Simulation summary

At the r2SCAN meta-GGA level, ZnS2 in Pa-3 shows a Zn-projected ⟨ω_ph⟩ of 114 cm-1 and a S-projected ⟨ω_ph⟩ of 264 cm-1. At the r2SCAN meta-GGA level, RbAuO in I4/mmm, No. 139 shows a Rb-projected ⟨ω_ph⟩ of 84 cm-1, an Au-projected ⟨ω_ph⟩ of 94 cm-1 and an O-projected ⟨ω_ph⟩ of 409 cm-1. At the r2SCAN meta-GGA level, CaGa₂As₂O₇ in R32, No. 155 shows a Ca-projected ⟨ω_ph⟩ of 189 cm-1, a Ga-projected ⟨ω_ph⟩ of 254 cm-1, an As-projected ⟨ω_ph⟩ of 236 cm-1 and an O-projected ⟨ω_ph⟩ of 442 cm-1. According to r2SCAN+U, Y₂FeAlO₆ in P2₁/c, No. 14 has an Y-projected ⟨ω_ph⟩ of 185 cm-1, a Fe-projected ⟨ω_ph⟩ of 265 cm-1, an Al-projected ⟨ω_ph⟩ of 413 cm-1 and an O-projected ⟨ω_ph⟩ of 441 cm-1. According to r2SCAN meta-GGA, YBi(PO4)2 in I-4m2 has an Y-projected ⟨ω_ph⟩ of 185 cm-1, a Bi-projected ⟨ω_ph⟩ of 110 cm-1, a P-projected ⟨ω_ph⟩ of 637 cm-1 and an O-projected ⟨ω_ph⟩ of 493 cm-1. According to r2SCAN+rVV10, Sb₂AsSe₂ in C2/m, No. 12 has a first moment of the normalized phonon density of states of 124 cm-1, a first-moment Debye temperature of 239 K, a maximum phonon gap of 9 cm-1, an energy of zero-point lattice vibrations of 23.1 meV/atom and a constant-volume specific heat capacity at 298 K of 0.252 J/(g K). At the r2SCAN meta-GGA level, Zn2SiO5 in Imm2 shows a Zn-projected ⟨ω_ph⟩ of 187 cm-1, a Si-projected ⟨ω_ph⟩ of 597 cm-1 and an O-projected ⟨ω_ph⟩ of 484 cm-1. According to r2SCAN meta-GGA, SrPtO₃ in Cmcm, No. 63 has a Sr-projected ⟨ω_ph⟩ of 159 cm-1, a Pt-projected ⟨ω_ph⟩ of 192 cm-1 and an O-projected ⟨ω_ph⟩ of 459 cm-1. According to r2SCAN+U, CrMoO₃ in R-3, No. 148 has a Cr-projected ⟨ω_ph⟩ of 311 cm-1, a Mo-projected ⟨ω_ph⟩ of 221 cm-1 and an O-projected ⟨ω_ph⟩ of 479 cm-1. According to r2SCAN meta-GGA, Y₂CrO₆ in C2/c, No. 15 has an Y-projected ⟨ω_ph⟩ of 170 cm-1, a Cr-projected ⟨ω_ph⟩ of 459 cm-1 and an O-projected ⟨ω_ph⟩ of 424 cm-1. At the r2SCAN+rVV10 level, Sr₅CaS₆ in C2/m, No. 12 shows a Sr-projected ⟨ω_ph⟩ of 125 cm-1, a Ca-projected ⟨ω_ph⟩ of 169 cm-1 and a S-projected ⟨ω_ph⟩ of 206 cm-1. At the r2SCAN meta-GGA level, RbBF4 in Pnma shows a Rb-projected ⟨ω_ph⟩ of 79 cm-1, a B-projected ⟨ω_ph⟩ of 908 cm-1 and a F-projected ⟨ω_ph⟩ of 338 cm-1. According to r2SCAN+rVV10, Cs₃Sr₂UTe₆ in C2/m, No. 12 has a Cs-projected ⟨ω_ph⟩ of 56 cm-1, a Sr-projected ⟨ω_ph⟩ of 106 cm-1, a U-projected ⟨ω_ph⟩ of 99 cm-1 and a Te-projected ⟨ω_ph⟩ of 87 cm-1. According to r2SCAN meta-GGA, Y(ClO₄)₃ in P6₃/m, No. 176 has an Y-projected ⟨ω_ph⟩ of 157 cm-1, a Cl-projected ⟨ω_ph⟩ of 671 cm-1 and an O-projected ⟨ω_ph⟩ of 498 cm-1. At the r2SCAN+rVV10 level, CsYSe₄ in P4/nbm, No. 125 shows a Cs-projected ⟨ω_ph⟩ of 59 cm-1, an Y-projected ⟨ω_ph⟩ of 145 cm-1 and a Se-projected ⟨ω_ph⟩ of 137 cm-1. At the r2SCAN meta-GGA level, CaCuTeF in P4/nmm, No. 129 shows a Ca-projected ⟨ω_ph⟩ of 172 cm-1, a Cu-projected ⟨ω_ph⟩ of 93 cm-1, a Te-projected ⟨ω_ph⟩ of 110 cm-1 and a F-projected ⟨ω_ph⟩ of 244 cm-1. According to r2SCAN+rVV10, InBi in P4/nmm has an In-projected ⟨ω_ph⟩ of 86 cm-1 and a Bi-projected ⟨ω_ph⟩ of 62 cm-1. According to r2SCAN+U, bartelkeite (PbFeGe₃O₇(OH)₂·H₂O) has a Pb-projected ⟨ω_ph⟩ of 68 cm-1, a Fe-projected ⟨ω_ph⟩ of 205 cm-1, a Ge-projected ⟨ω_ph⟩ of 291 cm-1, an O-projected ⟨ω_ph⟩ of 454 cm-1 and a H-projected ⟨ω_ph⟩ of 1674 cm-1. According to r2SCAN meta-GGA, CsCu₃O₂ in P-3m1, No. 164 has a Cs-projected ⟨ω_ph⟩ of 48 cm-1, a Cu-projected ⟨ω_ph⟩ of 175 cm-1 and an O-projected ⟨ω_ph⟩ of 461 cm-1. At the r2SCAN meta-GGA level, CsTlPb in Cm shows a Cs-projected ⟨ω_ph⟩ of 44 cm-1, a Tl-projected ⟨ω_ph⟩ of 51 cm-1 and a Pb-projected ⟨ω_ph⟩ of 60 cm-1. According to r2SCAN meta-GGA, Zn2TeS in Cm has a Zn-projected ⟨ω_ph⟩ of 142 cm-1, a Te-projected ⟨ω_ph⟩ of 122 cm-1 and a S-projected ⟨ω_ph⟩ of 254 cm-1. At the r2SCAN+rVV10 level, MnC12N4H8Se2Cl2 in P-1 shows a Mn-projected ⟨ω_ph⟩ of 148 cm-1, a C-projected ⟨ω_ph⟩ of 860 cm-1, a N-projected ⟨ω_ph⟩ of 636 cm-1, a H-projected ⟨ω_ph⟩ of 1653 cm-1, a Se-projected ⟨ω_ph⟩ of 185 cm-1 and a Cl-projected ⟨ω_ph⟩ of 158 cm-1. According to r2SCAN meta-GGA, Ba₇Pt(BO₃)₆ in R-3, No. 148 has a Ba-projected ⟨ω_ph⟩ of 101 cm-1, a Pt-projected ⟨ω_ph⟩ of 187 cm-1, a B-projected ⟨ω_ph⟩ of 876 cm-1 and an O-projected ⟨ω_ph⟩ of 458 cm-1. According to r2SCAN+rVV10, AuBrF₆ in P2₁, No. 4 has an Au-projected ⟨ω_ph⟩ of 140 cm-1, a Br-projected ⟨ω_ph⟩ of 205 cm-1 and a F-projected ⟨ω_ph⟩ of 302 cm-1. At the r2SCAN meta-GGA level, HfNiSi in Pnma, No. 62 shows a first moment of the normalized phonon density of states of 226 cm-1, a first-moment Debye temperature of 433 K, a maximum phonon gap of 104 cm-1, an energy of zero-point lattice vibrations of 42.0 meV/atom and a constant-volume specific heat capacity at 298 K of 0.252 J/(g K). According to r2SCAN+U, BaCaFeF₇ in P2/c, No. 13 has a Ba-projected ⟨ω_ph⟩ of 91 cm-1, a Ca-projected ⟨ω_ph⟩ of 227 cm-1, a Fe-projected ⟨ω_ph⟩ of 286 cm-1 and a F-projected ⟨ω_ph⟩ of 272 cm-1. At the r2SCAN meta-GGA level, sodium tetrafluoroaurate(III) (NaAuF₄) in I4/mcm, No. 140 shows a Na-projected ⟨ω_ph⟩ of 163 cm-1, an Au-projected ⟨ω_ph⟩ of 147 cm-1 and a F-projected ⟨ω_ph⟩ of 309 cm-1. At the r2SCAN meta-GGA level, ZrVGe in I4/mmm, No. 139 shows a Zr-projected ⟨ω_ph⟩ of 178 cm-1, a V-projected ⟨ω_ph⟩ of 220 cm-1 and a Ge-projected ⟨ω_ph⟩ of 200 cm-1. According to r2SCAN meta-GGA, monoclinic monocalcium gallate has a Ca-projected ⟨ω_ph⟩ of 203 cm-1, a Ga-projected ⟨ω_ph⟩ of 253 cm-1 and an O-projected ⟨ω_ph⟩ of 452 cm-1. At the r2SCAN meta-GGA level, PbCl2-type ThS2 in Pnma shows a Th-projected ⟨ω_ph⟩ of 93 cm-1 and a S-projected ⟨ω_ph⟩ of 232 cm-1. According to r2SCAN meta-GGA, Ca₂RhTiO₆ in P2₁/c, No. 14 has a Ca-projected ⟨ω_ph⟩ of 202 cm-1, a Rh-projected ⟨ω_ph⟩ of 266 cm-1, a Ti-projected ⟨ω_ph⟩ of 261 cm-1 and an O-projected ⟨ω_ph⟩ of 402 cm-1. According to r2SCAN+U, ZnIn₂VO₆ in P1, No. 1 has a Zn-projected ⟨ω_ph⟩ of 173 cm-1, an In-projected ⟨ω_ph⟩ of 169 cm-1, a V-projected ⟨ω_ph⟩ of 321 cm-1 and an O-projected ⟨ω_ph⟩ of 433 cm-1.